compound & space group & case & functional & remark & result \\
\hline
single Hf atom on free-standing monolayer 1H-MoS$_{2}$ with a V_MoS6 vacancy complex (one Mo and its six S neighbours missing) & - & - & rev-vdW-DF2 on r²SCAN+rVV10 geometries & the same calculation in r2SCAN+rVV10 missed its lab check; may not be converged; the empty opening is metastable & saddle-point energy for passing through, measured from the free-atom limit -8.62 eV; saddle-point energy for permeation through the sheet, relative to an adatom on the pristine sheet -6.00 eV \\
monoclinic HfO2 & P21/c & Al on Hf's site next to N on O's site, charge +1, spin 1/2, on the O site with 3 Hf at a mean 2.08 Å, about C1 symmetry, nucleus: O with 1 Al at 1.87 Å and 2 Hf at 2.07 to 2.10 Å, 2.47 Å from the atom with the most spin & r²SCAN on HSE06 geometries & this charge is never the stable one & e²qQ/h for ¹⁷O -1.54 MHz; integrated spin magnetization in the atom's Voronoi volume 0.034 electrons \\
transition state for the gas-phase ligand-exchange reaction WF$_{6}$ + TiCl$_{4}$ → WClF$_{5}$ + TiCl$_{3}$F & - & spin multiplicity 1, reaction step 1/2 & ωB97X-D3(BJ) & - & distance between the W and F atoms whose bond is broken in the reaction 1.93 angstrom; Mayer bond order of the W–F bond broken in the reaction 0.72; distance between the Ti and Cl atoms whose bond is broken in the reaction 2.25 angstrom; Mayer bond order of the Ti–Cl bond broken in the reaction 0.91; W-Cl internuclear distance for the bond formed in going from reactants to products 2.99 angstrom; W–Cl Mayer BO (bond made in the reaction) 0.25 \\
monoclinic ZrO$_{2}$, space group P21/c, doped with calcium (3.12% of cation sites) and containing 1.56% compensating oxygen vacancies & - & in-plane lattice fixed to the polar phase's (111) plane at +3% biaxial strain, most stable orientation of this phase, one Zr$_{31}$CaO$_{63}$ special quasirandom structure & r²SCAN+rVV10 & - & ECN of Ca 5.9; average first-shell bond length of Ca 2.290 angstrom; ECN of Zr 6.6; average first-shell bond length of Zr 2.142 angstrom; ECN of O 3.4; average first-shell bond length of O 2.143 angstrom \\